Mn5GeB2 (I4/mcm), (110) surface, ending in B over Mn4B2 by DFT-r2SCAN => vacuum work function 4.69 eV
(101) Al₂Mg surface (I4₁/amd), Mg termination above Al, Mg and Al by DFT-r2SCAN => vacuum work function 3.76 eV
(001) NiOZr₃ surface (Cmcm), Zr termination above ZrNi by DFT-r2SCAN => vacuum work function 3.09 eV
(100) Cu₂Ti₃Zr surface (P4mm), half a plane of Ti₂Cu termination above ZrTiCu by DFT-r2SCAN => vacuum work function 3.67 eV
(101) Co₂GaZn surface (I4/mmm), Zn termination above Co by DFT-r2SCAN => vacuum work function 4.35 eV
Sc5Rh (C2/m), (001) surface, ending in Sc over Sc and Rh by DFT-r2SCAN => vacuum work function 3.28 eV
(100) Mn₇N₂Zn surface (P4/mmm), Mn₄N₂ termination above Mn₃Zn by DFT-r2SCAN => vacuum work function 3.86 eV
(001) Ge₃IrSr surface (I4mm), half a plane of Ge termination above 2 Ge by DFT-r2SCAN => vacuum work function 4.74 eV
(111) Al₄Ba₇Ge₉ surface (Fmm2), BaGe termination above Ge by DFT-r2SCAN => vacuum work function 2.63 eV
(211) Ga₄Mo surface (Im3̄m), MoGa₂ termination above 2 Ga by DFT-r2SCAN => vacuum work function 4.09 eV
(111) Fe₁₄GaGe surface (Cmmm), Fe₇Ge termination above Fe₇Ga by DFT-r2SCAN => vacuum work function 4.72 eV
(001) Nb₂PdRuSn₂ surface (I4̄2d), half a plane of RuPd termination above Nb₂Sn₂ by DFT-r2SCAN => vacuum work function 3.91 eV
(112̄0) GaHfRh surface (P6̄2m), half a plane of Ga termination above 2 Hf by DFT-r2SCAN => vacuum work function 3.74 eV
(0001) AlFe₂ surface (P3̄m1), half a plane of Al termination above Fe by DFT-r2SCAN => vacuum work function 4.29 eV
(101̄1) AsHgInSe surface (R3m), Se termination above In by r²SCAN+rVV10 => vacuum work function 5.25 eV
(100) LaOSr surface (C2/m), 2 La termination above 4 O by r²SCAN+rVV10 => vacuum work function 3.30 eV